Simulation summary

Cs3TlMn2I8 (P-3m1) was studied in r2SCAN+U+rVV10, where its electric field gradient V_zz at Tl equals -4.67 ×10²¹ V/m², its thallium electric field gradient (EFG) asymmetry parameter equals 0.00, its electric field gradient V_zz at Mn equals -2.92 ×10²¹ V/m², its manganese electric field gradient (EFG) asymmetry parameter equals 0.00, its Mn quadrupolar coupling constant C_Q (absolute value) equals 23.3 MHz and its highest Mn NQR frequency equals 7.00 MHz.